Calculations on a short-circuited capacitor of orthorhombic Pca2_1 Hf0.5Zr0.5O2(001) with TaC(001) electrodes (8 cation planes thick, ordered alloy, rock-salt TaC strained to the film, abrupt single-domain model, polarization relative to cubic fluorite, planes numbered from the interface the polarization points away from) with r2SCAN+rVV10 (remark: not checked against measurements; the electrode is strained by up to 5.3%) yield a density of states at the Fermi level in cation plane 7 of 0.0056 per eV per cation and a density of states at the Fermi level in cation plane 8 of 0.065 per eV per cation.